Relaxed structures from a DFT study of O on Si's site at the single Shockley stacking fault (3,1) on (0001) in SiC (P63mc); 4H polytype

They can include metastable forms, forms that only their symmetry keeps from distorting, and reference structures, such as a clean host or a free molecule. Many lattices were held, and may come from another functional. Learned potentials proposed many of the starting structures, and made any amorphous part.

A periodic cell with the fault and a point defect at one site (144 C, 1 O and 143 Si atoms), relaxed in r2SCAN:
288
Lattice="9.2277 -5.3276 0 0 10.6552 0 -1.538 -0.8879 30.2142" pbc="T T T"
Si 4.614 -2.663 0.003
Si 7.69 -2.663 0.003
Si 0 0.001 0.003
Si 3.076 0.001 0.003
Si 6.152 0.001 0.003
Si 1.538 2.665 0.003
Si 4.614 2.665 0.003
Si 7.69 2.665 0.003
Si 0 5.329 0.003
Si 3.076 5.329 0.003
Si 6.152 5.329 0.003
Si 1.538 7.992 0.003
C 4.614 -2.663 1.896
C 7.69 -2.663 1.896
C 0 0.001 1.896
C 3.076 0.001 1.896
C 6.152 0.001 1.896
C 1.538 2.665 1.896
C 4.614 2.665 1.896
C 7.69 2.665 1.896
C 0 5.328 1.896
C 3.076 5.329 1.896
C 6.152 5.328 1.896
C 1.538 7.992 1.896
Si 7.69 -4.439 2.519
Si 3.076 -1.775 2.519
Si 6.152 -1.775 2.519
Si 1.538 0.889 2.519
Si 4.614 0.889 2.519
Si 7.69 0.889 2.519
Si 0 3.553 2.519
Si 3.076 3.553 2.518
Si 6.152 3.553 2.519
Si 1.538 6.216 2.518
Si 4.614 6.216 2.518
Si 0 8.88 2.519
C 7.689 -4.439 4.406
C 3.076 -1.776 4.406
C 6.152 -1.775 4.406
C 1.538 0.888 4.406
C 4.614 0.888 4.406
C 7.69 0.888 4.406
C 0 3.552 4.406
C 3.076 3.553 4.406
C 6.152 3.552 4.406
C 1.538 6.216 4.406
C 4.614 6.216 4.406
C 0 8.88 4.406
Si 6.152 -3.551 5.036
Si 1.538 -0.888 5.035
Si 4.614 -0.888 5.035
Si 7.69 -0.887 5.036
Si -0.001 1.777 5.036
Si 3.076 1.777 5.035
Si 6.152 1.777 5.036
Si 1.538 4.44 5.035
Si 4.614 4.44 5.035
Si 7.69 4.44 5.036
Si 0 7.104 5.036
Si 3.076 7.103 5.035
C 6.152 -3.551 6.93
C 1.538 -0.889 6.929
C 4.614 -0.888 6.928
C 7.689 -0.887 6.93
C -0.001 1.777 6.929
C 3.076 1.776 6.928
C 6.153 1.777 6.929
C 1.537 4.439 6.929
C 4.614 4.44 6.929
C 7.69 4.44 6.93
C -0.001 7.104 6.93
C 3.076 7.101 6.928
Si 3.076 -1.779 7.548
Si 1.537 0.889 7.548
Si 4.615 0.889 7.548
Si 7.69 -4.439 7.554
Si 6.152 -1.776 7.553
Si 7.69 0.888 7.554
Si -0.001 3.552 7.553
Si 3.076 3.552 7.55
Si 6.152 3.552 7.553
Si 1.537 6.215 7.552
Si 4.615 6.215 7.552
Si 0 8.88 7.553
C 7.691 -4.439 9.443
C 3.076 -1.782 9.433
C 6.153 -1.776 9.441
C 1.538 0.888 9.434
C 4.614 0.888 9.434
C 7.689 0.888 9.443
C 0 3.552 9.442
C 3.076 3.554 9.437
C 6.152 3.552 9.442
C 1.535 6.215 9.439
C 4.617 6.215 9.439
C -0.001 8.879 9.441
Si 3.076 -0.007 10.049
Si 4.615 -2.666 10.069
Si 7.691 -2.663 10.074
Si 0.002 0 10.068
Si 6.15 0 10.068
Si 1.539 2.665 10.066
Si 4.613 2.665 10.066
Si 7.689 2.664 10.074
Si -0.002 5.328 10.075
Si 3.076 5.332 10.067
Si 6.153 5.328 10.075
Si 1.537 7.989 10.069
C 3.076 -0.018 11.931
C 4.617 -2.667 11.963
C 7.692 -2.663 11.969
C 0.007 0 11.966
C 6.145 0 11.966
C 1.541 2.662 11.96
C 4.611 2.662 11.961
C 7.688 2.665 11.969
C -0.006 5.327 11.971
C 3.076 5.338 11.955
C 6.158 5.327 11.971
C 1.535 7.988 11.963
Si 7.702 -4.438 12.593
Si 3.076 -1.788 12.582
Si 6.151 -1.776 12.59
Si 1.562 0.882 12.553
Si 4.59 0.881 12.553
Si 7.678 0.889 12.593
Si 0.004 3.551 12.593
Si 3.076 3.553 12.582
Si 6.148 3.55 12.593
Si 1.535 6.214 12.593
Si 4.617 6.213 12.593
Si 0.001 8.879 12.59
C 1.663 0.842 14.439
C 4.49 0.842 14.439
C 3.076 3.745 14.415
C 7.745 -4.437 14.482
C 3.076 -1.81 14.474
C 6.151 -1.77 14.478
C 7.635 0.89 14.482
C 0.007 3.553 14.482
C 6.145 3.553 14.482
C 1.518 6.223 14.482
C 4.635 6.223 14.483
C 0.001 8.885 14.478
O 3.076 1.471 14.872
Si 6.18 -3.547 15.11
Si 1.563 -0.921 15.113
Si 4.589 -0.921 15.112
Si 7.684 -0.887 15.11
Si 0.086 1.788 15.117
Si 6.067 1.788 15.117
Si 1.531 4.441 15.122
Si 4.621 4.441 15.122
Si 7.696 4.44 15.11
Si -0.028 7.108 15.11
Si 3.076 7.084 15.108
C 6.161 -3.55 16.995
C 1.543 -0.893 16.994
C 4.61 -0.893 16.993
C 7.688 -0.885 16.996
C 0.016 1.777 16.996
C 6.136 1.777 16.996
C 1.533 4.447 17.004
C 4.62 4.447 17.004
C 7.692 4.442 16.996
C -0.008 7.106 16.994
C 3.077 7.099 16.996
C 3.076 1.782 17.214
Si 4.616 -2.667 17.626
Si 7.698 -2.662 17.623
Si 0.008 0 17.626
Si 3.076 -0.003 17.633
Si 6.145 0 17.626
Si 1.539 2.675 17.636
Si 4.613 2.675 17.636
Si 7.683 2.665 17.623
Si -0.003 5.332 17.63
Si 3.076 5.327 17.632
Si 6.156 5.332 17.63
Si 1.537 7.988 17.626
C 4.616 -2.665 19.519
C 7.692 -2.662 19.517
C 0.003 0.001 19.519
C 3.077 -0.012 19.535
C 6.15 0.002 19.519
C 1.528 2.675 19.54
C 4.625 2.675 19.54
C 7.689 2.665 19.517
C -0.002 5.332 19.521
C 3.077 5.328 19.524
C 6.156 5.332 19.522
C 1.537 7.99 19.519
Si 6.155 -3.55 20.149
Si 7.689 -0.886 20.148
Si 3.077 1.778 20.141
Si 7.692 4.441 20.149
Si -0.001 7.105 20.149
Si 3.077 7.104 20.15
Si 1.539 -0.89 20.153
Si 4.615 -0.89 20.153
Si -0.001 1.778 20.154
Si 6.154 1.778 20.154
Si 1.536 4.445 20.156
Si 4.618 4.445 20.157
C 6.153 -3.55 22.042
C 1.537 -0.888 22.046
C 4.617 -0.887 22.046
C 7.691 -0.887 22.042
C -0.001 1.776 22.046
C 3.077 1.777 22.041
C 6.154 1.776 22.046
C 1.539 4.444 22.048
C 4.615 4.444 22.048
C 7.69 4.44 22.042
C 0 7.106 22.042
C 3.077 7.107 22.043
Si 4.615 -2.662 22.668
Si 7.691 -2.662 22.668
Si 0 0 22.668
Si 3.077 0.003 22.665
Si 6.154 0.001 22.668
Si 1.54 2.665 22.666
Si 4.613 2.665 22.666
Si 7.691 2.665 22.668
Si 0 5.33 22.668
Si 3.077 5.331 22.669
Si 6.153 5.33 22.668
Si 1.538 7.993 22.668
C 4.615 -2.663 24.555
C 7.69 -2.662 24.555
C 0 0.001 24.555
C 3.077 0.001 24.554
C 6.153 0.001 24.555
C 1.539 2.666 24.554
C 4.615 2.665 24.554
C 7.691 2.666 24.555
C 0 5.33 24.555
C 3.077 5.33 24.556
C 6.153 5.33 24.555
C 1.539 7.993 24.555
Si 7.691 -4.438 25.185
Si 3.077 -1.774 25.184
Si 6.152 -1.774 25.185
Si 1.539 0.89 25.184
Si 4.614 0.89 25.184
Si 7.69 0.89 25.185
Si 0.001 3.553 25.184
Si 3.077 3.553 25.184
Si 6.152 3.553 25.184
Si 1.538 6.217 25.185
Si 4.615 6.217 25.185
Si 0.001 8.881 25.185
C 7.69 -4.438 27.078
C 3.076 -1.774 27.078
C 6.152 -1.774 27.078
C 1.538 0.889 27.078
C 4.614 0.889 27.077
C 7.69 0.89 27.078
C 0 3.553 27.078
C 3.076 3.553 27.078
C 6.152 3.553 27.078
C 1.538 6.217 27.078
C 4.614 6.217 27.078
C 0 8.881 27.078
Si 4.614 -2.662 27.7
Si 7.69 -2.662 27.7
Si 0.001 0.002 27.7
Si 3.076 0.001 27.7
Si 6.152 0.001 27.7
Si 1.538 2.665 27.7
Si 4.614 2.665 27.7
Si 7.69 2.665 27.7
Si 0 5.329 27.7
Si 3.076 5.329 27.7
Si 6.152 5.329 27.7
Si 1.538 7.993 27.7
C 4.614 -2.663 29.588
C 7.69 -2.663 29.588
C 0 0.001 29.588
C 3.076 0.001 29.587
C 6.152 0.001 29.587
C 1.538 2.665 29.587
C 4.614 2.665 29.587
C 7.69 2.665 29.588
C 0 5.329 29.588
C 3.076 5.329 29.587
C 6.152 5.329 29.587
C 1.538 7.993 29.588

A periodic cell with the fault and a point defect at one site (144 C, 1 O and 143 Si atoms), relaxed in r2SCAN:
288
Lattice="9.2277 -5.3276 0 0 10.6552 0 -1.538 -0.8879 30.2142" pbc="T T T"
Si 7.688 -2.665 -0.001
Si 3.074 -0.002 -0.001
Si 6.15 -0.002 -0.002
Si 9.226 -0.002 -0.001
Si 1.536 2.662 -0.001
Si 4.612 2.662 -0.001
Si 7.688 2.662 -0.002
Si 3.074 5.326 -0.001
Si 6.15 5.326 -0.001
Si 9.226 5.326 -0.001
Si 1.536 7.99 -0.001
Si 4.612 7.99 -0.001
C 4.607 -2.663 1.893
C 7.683 -2.663 1.893
C -0.007 0.001 1.893
C 3.069 0.001 1.893
C 6.145 0.001 1.892
C 1.531 2.665 1.893
C 4.607 2.665 1.893
C 7.683 2.665 1.893
C -0.007 5.329 1.893
C 3.069 5.329 1.893
C 6.145 5.329 1.893
C 1.531 7.993 1.893
Si 7.682 -4.438 2.517
Si 3.069 -1.774 2.517
Si 6.144 -1.774 2.517
Si 1.531 0.889 2.517
Si 4.607 0.889 2.517
Si 7.682 0.889 2.517
Si -0.008 3.553 2.518
Si 3.069 3.553 2.517
Si 6.145 3.553 2.517
Si 1.531 6.217 2.518
Si 4.607 6.217 2.517
Si -0.007 8.881 2.517
C 7.678 -4.435 4.405
C 3.065 -1.771 4.405
C 6.14 -1.771 4.405
C 1.527 0.892 4.405
C 4.602 0.892 4.405
C 7.677 0.892 4.405
C -0.012 3.556 4.406
C 3.064 3.556 4.405
C 6.14 3.556 4.405
C 1.526 6.22 4.406
C 4.602 6.22 4.406
C -0.012 8.883 4.406
Si 6.139 -3.545 5.037
Si 1.526 -0.884 5.036
Si 4.602 -0.883 5.038
Si 7.677 -0.883 5.037
Si -0.012 1.78 5.037
Si 3.064 1.78 5.037
Si 6.139 1.78 5.038
Si 1.526 4.444 5.037
Si 4.602 4.444 5.036
Si 7.677 4.444 5.037
Si -0.014 7.107 5.037
Si 3.063 7.109 5.037
C 6.135 -3.541 6.931
C 1.521 -0.882 6.93
C 4.597 -0.88 6.932
C 7.672 -0.88 6.932
C -0.016 1.783 6.93
C 3.06 1.783 6.93
C 6.135 1.783 6.932
C 1.522 4.446 6.93
C 4.598 4.447 6.93
C 7.672 4.447 6.931
C -0.02 7.109 6.931
C 3.059 7.111 6.931
Si 7.672 -4.431 7.553
Si 3.059 -1.768 7.556
Si 6.134 -1.765 7.56
Si 1.522 0.894 7.554
Si 4.597 0.896 7.558
Si 7.669 0.894 7.56
Si -0.017 3.559 7.554
Si 3.06 3.559 7.554
Si 6.134 3.559 7.557
Si 1.519 6.223 7.553
Si 4.598 6.225 7.553
Si -0.018 8.885 7.553
C 7.667 -4.428 9.439
C 3.057 -1.764 9.445
C 1.518 0.896 9.441
C 4.591 0.899 9.447
C -0.022 3.562 9.44
C 3.057 3.562 9.442
C 6.13 3.56 9.446
C 1.514 6.226 9.439
C 4.595 6.227 9.439
C -0.021 8.886 9.439
C 6.13 -1.759 9.453
C 7.663 0.895 9.453
Si 4.594 -2.654 10.076
Si 7.668 -2.652 10.074
Si -0.024 0.008 10.065
Si 3.057 0.012 10.08
Si 6.119 0.017 10.097
Si 1.516 2.674 10.068
Si 4.592 2.671 10.08
Si 7.669 2.673 10.076
Si -0.023 5.337 10.074
Si 3.055 5.341 10.065
Si 6.131 5.336 10.073
Si 1.518 8.002 10.073
C 4.594 -2.653 11.969
C 7.665 -2.65 11.968
C -0.033 0.006 11.95
C 3.05 0.013 11.979
C 6.102 0.027 12.014
C 1.514 2.675 11.956
C 4.588 2.676 11.979
C 7.668 2.672 11.969
C -0.026 5.339 11.968
C 3.052 5.349 11.95
C 6.128 5.335 11.966
C 1.518 8.005 11.966
Si 7.667 -4.431 12.587
Si 3.057 -1.767 12.596
Si 6.126 -1.763 12.6
Si 1.513 0.904 12.58
Si 7.664 0.9 12.6
Si -0.02 3.561 12.588
Si 3.048 3.562 12.58
Si 6.133 3.56 12.596
Si 1.517 6.228 12.587
Si 4.592 6.224 12.59
Si -0.02 8.89 12.59
Si 4.543 0.927 12.655
C 1.36 0.796 14.405
C 3.065 3.749 14.404
C 7.664 -4.432 14.473
C 3.067 -1.776 14.484
C 6.138 -1.765 14.485
C 7.672 0.891 14.485
C -0.019 3.561 14.474
C 6.146 3.556 14.484
C 1.517 6.231 14.473
C 4.609 6.23 14.478
C -0.017 8.874 14.477
C 4.587 0.901 14.618
Si 6.141 -3.545 15.104
Si 1.532 -0.892 15.103
Si 4.6 -0.911 15.138
Si 7.679 -0.884 15.104
Si -0.012 1.787 15.094
Si 6.163 1.796 15.138
Si 1.521 4.441 15.094
Si 4.613 4.443 15.103
Si 7.686 4.447 15.101
Si -0.012 7.106 15.105
Si 3.066 7.1 15.101
O 3.345 1.618 15.334
C 3.189 1.708 16.924
C 6.169 -3.564 16.993
C 1.553 -0.902 16.989
C 4.637 -0.923 17.01
C 7.702 -0.897 16.99
C 0.017 1.765 16.976
C 6.192 1.771 17.01
C 1.555 4.427 16.976
C 4.632 4.431 16.989
C 7.707 4.432 16.99
C 0.018 7.091 16.993
C 3.089 7.089 16.99
Si 1.582 2.636 17.537
Si 4.632 -2.691 17.63
Si 7.71 -2.673 17.617
Si 0.019 -0.009 17.613
Si 3.103 -0.046 17.615
Si 6.171 -0.013 17.627
Si 4.666 2.66 17.614
Si 7.721 2.659 17.63
Si 0.016 5.312 17.617
Si 3.092 5.313 17.613
Si 6.171 5.318 17.619
Si 1.554 7.977 17.619
C 4.632 -2.68 19.519
C 7.71 -2.675 19.509
C 0.017 -0.012 19.506
C 3.094 -0.013 19.506
C 6.17 -0.012 19.517
C 1.578 2.639 19.461
C 4.633 2.652 19.506
C 7.712 2.654 19.519
C 0.019 5.313 19.509
C 3.094 5.316 19.506
C 6.17 5.316 19.512
C 1.556 7.979 19.512
Si 6.172 -3.565 20.143
Si 1.553 -0.9 20.138
Si 4.632 -0.902 20.141
Si 7.709 -0.901 20.141
Si 0.027 1.764 20.121
Si 3.098 1.761 20.131
Si 6.172 1.765 20.141
Si 1.56 4.419 20.121
Si 4.63 4.429 20.138
Si 7.708 4.43 20.142
Si 0.02 7.09 20.142
Si 3.092 7.09 20.142
C 6.168 -3.562 22.034
C 1.552 -0.898 22.031
C 4.627 -0.898 22.033
C 7.704 -0.898 22.032
C 0.019 1.768 22.02
C 3.091 1.766 22.026
C 6.166 1.767 22.033
C 1.553 4.424 22.02
C 4.628 4.43 22.031
C 7.705 4.431 22.034
C 0.015 7.092 22.034
C 3.089 7.092 22.034
Si 4.627 -2.674 22.658
Si 7.706 -2.673 22.654
Si 0.015 -0.007 22.654
Si 3.089 -0.009 22.656
Si 6.165 -0.009 22.657
Si 1.553 2.653 22.653
Si 4.627 2.654 22.656
Si 7.704 2.655 22.658
Si 0.015 5.315 22.654
Si 3.088 5.315 22.654
Si 6.166 5.318 22.658
Si 1.552 7.982 22.658
C 4.623 -2.671 24.545
C 7.701 -2.672 24.542
C 0.01 -0.006 24.542
C 3.085 -0.007 24.544
C 6.162 -0.007 24.544
C 1.548 2.656 24.541
C 4.623 2.656 24.544
C 7.699 2.657 24.545
C 0.011 5.319 24.542
C 3.084 5.319 24.542
C 6.161 5.32 24.545
C 1.547 7.985 24.545
Si 7.698 -4.446 25.175
Si 3.085 -1.782 25.176
Si 6.161 -1.783 25.175
Si 1.547 0.882 25.175
Si 4.623 0.881 25.175
Si 7.699 0.881 25.175
Si 0.01 3.544 25.175
Si 3.084 3.544 25.175
Si 6.16 3.545 25.176
Si 1.547 6.209 25.175
Si 4.622 6.208 25.175
Si 0.009 8.874 25.175
C 7.694 -4.445 27.069
C 3.08 -1.78 27.069
C 6.157 -1.781 27.069
C 1.542 0.883 27.069
C 4.618 0.883 27.069
C 7.694 0.883 27.069
C 0.005 3.547 27.069
C 3.08 3.547 27.069
C 6.156 3.547 27.07
C 1.542 6.211 27.069
C 4.618 6.21 27.069
C 0.004 8.875 27.069
Si 4.617 -2.668 27.693
Si 7.694 -2.668 27.694
Si 0.003 -0.004 27.694
Si 3.079 -0.004 27.694
Si 6.156 -0.005 27.693
Si 1.541 2.659 27.694
Si 4.617 2.659 27.694
Si 7.693 2.659 27.693
Si 0.004 5.323 27.694
Si 3.079 5.323 27.694
Si 6.155 5.323 27.694
Si 1.541 7.987 27.693
C 4.613 -2.666 29.581
C 7.689 -2.666 29.581
C -0.001 -0.002 29.582
C 3.075 -0.002 29.581
C 6.151 -0.002 29.581
C 1.537 2.662 29.582
C 4.613 2.662 29.581
C 7.689 2.662 29.581
C -0.001 5.325 29.581
C 3.075 5.326 29.581
C 6.151 5.326 29.581
C 1.537 7.989 29.581

A periodic cell with the fault and a point defect at one site (144 C, 1 O and 143 Si atoms), relaxed in r2SCAN:
288
Lattice="9.2277 -5.3276 0 0 10.6552 0 -1.538 -0.8879 30.2142" pbc="T T T"
Si 4.614 -2.663 0
Si 7.69 -2.663 0
Si 0 0.001 0
Si 3.076 0.001 0.001
Si 6.152 0.001 0.001
Si 1.538 2.665 0
Si 4.614 2.665 0.001
Si 7.69 2.665 0
Si 0 5.329 0
Si 3.076 5.329 0
Si 6.152 5.329 0
Si 1.538 7.993 0
C 4.614 -2.668 1.895
C 7.69 -2.668 1.894
C 0 -0.004 1.895
C 3.076 -0.004 1.895
C 6.152 -0.004 1.895
C 1.538 2.66 1.894
C 4.614 2.66 1.895
C 7.69 2.66 1.894
C 0 5.323 1.894
C 3.076 5.323 1.894
C 6.152 5.324 1.894
C 1.538 7.987 1.894
Si 7.69 -4.445 2.519
Si 3.076 -1.781 2.519
Si 6.152 -1.781 2.519
Si 1.538 0.883 2.519
Si 4.614 0.883 2.519
Si 7.69 0.883 2.519
Si 0 3.547 2.519
Si 3.076 3.547 2.519
Si 6.152 3.547 2.519
Si 1.538 6.21 2.519
Si 4.614 6.21 2.519
Si 0 8.874 2.519
C 7.689 -4.45 4.407
C 3.076 -1.786 4.407
C 6.152 -1.786 4.407
C 1.538 0.878 4.407
C 4.614 0.878 4.407
C 7.69 0.878 4.407
C 0.001 3.542 4.407
C 3.076 3.542 4.407
C 6.152 3.542 4.407
C 1.539 6.205 4.407
C 4.613 6.205 4.406
C 0 8.869 4.407
Si 6.15 -3.564 5.039
Si 1.538 -0.899 5.038
Si 4.614 -0.899 5.038
Si 7.69 -0.899 5.038
Si 0 1.765 5.038
Si 3.076 1.765 5.038
Si 6.152 1.765 5.038
Si 1.538 4.429 5.039
Si 4.613 4.429 5.039
Si 7.69 4.428 5.038
Si 0.001 7.091 5.039
Si 3.076 7.092 5.039
C 6.149 -3.57 6.933
C 1.538 -0.903 6.932
C 4.614 -0.903 6.932
C 7.69 -0.905 6.932
C -0.001 1.76 6.932
C 3.076 1.761 6.932
C 6.153 1.76 6.932
C 1.539 4.423 6.934
C 4.613 4.423 6.934
C 7.689 4.423 6.932
C 0.003 7.086 6.933
C 3.076 7.086 6.933
Si 7.688 -4.456 7.555
Si 3.076 -1.793 7.556
Si 6.151 -1.794 7.555
Si 1.537 0.873 7.556
Si 4.614 0.873 7.556
Si 7.691 0.871 7.555
Si 0.001 3.535 7.558
Si 3.076 3.535 7.559
Si 6.151 3.535 7.558
Si 1.541 6.197 7.562
Si 4.611 6.197 7.562
Si 0.001 8.861 7.555
C 7.687 -4.46 9.441
C 3.076 -1.798 9.442
C 6.151 -1.8 9.44
C 1.537 0.868 9.443
C 4.615 0.868 9.443
C 7.692 0.868 9.441
C 0.002 3.531 9.447
C 3.076 3.528 9.449
C 6.15 3.531 9.447
C 0.001 8.855 9.44
C 1.543 6.19 9.454
C 4.608 6.19 9.454
Si 4.613 -2.687 10.076
Si 7.691 -2.685 10.074
Si -0.003 -0.024 10.066
Si 3.076 -0.023 10.07
Si 6.155 -0.024 10.066
Si 1.541 2.643 10.082
Si 4.611 2.643 10.082
Si 7.689 2.643 10.074
Si 0 5.307 10.078
Si 3.076 5.292 10.098
Si 6.151 5.307 10.078
Si 1.539 7.969 10.076
C 4.612 -2.691 11.969
C 7.693 -2.687 11.968
C -0.009 -0.03 11.952
C 3.076 -0.025 11.958
C 6.161 -0.03 11.952
C 1.538 2.637 11.98
C 4.614 2.637 11.98
C 7.686 2.641 11.968
C 0.001 5.306 11.971
C 3.076 5.273 12.016
C 6.15 5.306 11.971
C 1.54 7.965 11.969
Si 7.691 -4.461 12.592
Si 3.076 -1.797 12.589
Si 6.154 -1.799 12.589
Si 1.541 0.86 12.582
Si 4.611 0.86 12.582
Si 7.688 0.867 12.592
Si 0 3.532 12.598
Si 6.151 3.532 12.598
Si 1.538 6.189 12.601
Si 4.614 6.189 12.602
Si -0.002 8.856 12.589
Si 3.076 3.473 12.657
C 1.371 0.781 14.406
C 4.781 0.782 14.406
C 7.678 -4.45 14.479
C 3.076 -1.795 14.476
C 6.157 -1.8 14.475
C 7.702 0.878 14.479
C -0.002 3.546 14.486
C 6.154 3.546 14.486
C 1.542 6.2 14.487
C 4.61 6.2 14.487
C -0.005 8.855 14.475
C 3.076 3.523 14.62
Si 6.15 -3.562 15.106
Si 1.543 -0.902 15.096
Si 4.609 -0.902 15.095
Si 7.684 -0.893 15.103
Si -0.004 1.774 15.104
Si 6.156 1.775 15.104
Si 1.513 4.441 15.14
Si 4.639 4.441 15.14
Si 7.696 4.435 15.103
Si 0.002 7.093 15.106
Si 3.076 7.095 15.106
O 3.076 2.09 15.335
C 3.076 1.91 16.926
C 6.152 -3.529 16.995
C 1.539 -0.866 16.977
C 4.613 -0.866 16.977
C 7.686 -0.868 16.992
C -0.003 1.797 16.99
C 6.155 1.798 16.99
C 1.521 4.479 17.012
C 4.632 4.479 17.012
C 7.694 4.46 16.992
C 0 7.127 16.994
C 3.076 7.121 16.992
Si 3.076 0.054 17.538
Si 4.61 -2.64 17.619
Si 7.688 -2.641 17.621
Si 0.003 0.022 17.614
Si 6.149 0.023 17.614
Si 1.513 2.712 17.616
Si 4.639 2.712 17.616
Si 7.693 2.687 17.621
Si -0.013 5.359 17.632
Si 3.076 5.353 17.629
Si 6.165 5.359 17.632
Si 1.542 8.015 17.619
C 4.613 -2.638 19.511
C 7.69 -2.64 19.514
C 0 0.023 19.508
C 3.077 0.049 19.462
C 6.153 0.023 19.508
C 1.538 2.688 19.508
C 4.615 2.688 19.508
C 7.691 2.687 19.514
C -0.003 5.353 19.521
C 3.077 5.351 19.518
C 6.156 5.353 19.52
C 1.54 8.017 19.51
Si 6.152 -3.526 20.144
Si 1.544 -0.856 20.122
Si 4.609 -0.856 20.122
Si 7.688 -0.866 20.144
Si 0 1.797 20.139
Si 3.077 1.804 20.133
Si 6.153 1.797 20.139
Si 1.537 4.464 20.143
Si 4.616 4.464 20.143
Si 7.693 4.462 20.144
Si 0.001 7.129 20.144
Si 3.077 7.128 20.142
C 6.152 -3.531 22.036
C 1.543 -0.865 22.022
C 4.61 -0.865 22.022
C 7.689 -0.869 22.036
C 0.001 1.795 22.033
C 3.077 1.796 22.028
C 6.153 1.795 22.033
C 1.538 4.458 22.035
C 4.615 4.458 22.035
C 7.692 4.459 22.036
C 0.002 7.124 22.036
C 3.077 7.122 22.034
Si 4.613 -2.642 22.655
Si 7.69 -2.645 22.659
Si 0.004 0.019 22.655
Si 3.077 0.021 22.655
Si 6.15 0.019 22.655
Si 1.539 2.682 22.658
Si 4.615 2.682 22.658
Si 7.691 2.682 22.659
Si 0 5.347 22.659
Si 3.077 5.346 22.659
Si 6.153 5.346 22.659
Si 1.54 8.013 22.655
C 7.691 -2.65 24.546
C 4.614 -2.648 24.544
C 0.002 0.013 24.544
C 3.077 0.014 24.543
C 6.151 0.013 24.544
C 1.539 2.677 24.545
C 4.614 2.677 24.545
C 7.69 2.677 24.546
C 0.001 5.341 24.546
C 3.077 5.342 24.546
C 6.153 5.341 24.546
C 1.539 8.007 24.544
Si 7.691 -4.427 25.177
Si 3.077 -1.762 25.176
Si 6.152 -1.763 25.177
Si 1.539 0.901 25.177
Si 4.614 0.901 25.177
Si 7.69 0.9 25.177
Si 0.001 3.564 25.177
Si 3.077 3.565 25.177
Si 6.152 3.564 25.177
Si 1.539 6.229 25.176
Si 4.615 6.229 25.176
Si 0.001 8.892 25.176
C 7.691 -4.432 27.071
C 3.076 -1.767 27.07
C 6.152 -1.768 27.071
C 1.539 0.896 27.071
C 4.614 0.896 27.071
C 7.69 0.896 27.071
C 0.001 3.56 27.071
C 3.076 3.56 27.071
C 6.152 3.56 27.071
C 1.538 6.224 27.07
C 4.615 6.224 27.07
C 0.001 8.887 27.071
Si 4.614 -2.656 27.695
Si 7.69 -2.657 27.695
Si 0.001 0.007 27.695
Si 3.076 0.007 27.696
Si 6.152 0.007 27.695
Si 1.539 2.671 27.695
Si 4.614 2.671 27.695
Si 7.69 2.671 27.695
Si 0 5.335 27.695
Si 3.076 5.335 27.695
Si 6.152 5.335 27.695
Si 1.539 7.999 27.695
C 4.614 -2.662 29.583
C 7.69 -2.662 29.583
C 0 0.002 29.583
C 3.076 0.002 29.583
C 6.152 0.002 29.583
C 1.538 2.666 29.583
C 4.614 2.666 29.583
C 7.69 2.666 29.583
C 0 5.33 29.583
C 3.076 5.33 29.583
C 6.152 5.33 29.583
C 1.538 7.994 29.583
